DFT results

With r²SCAN, we obtain for 5H-BaVO3 an elastic shear modulus of 65 GPa and a modulus of elasticity of 165 GPa.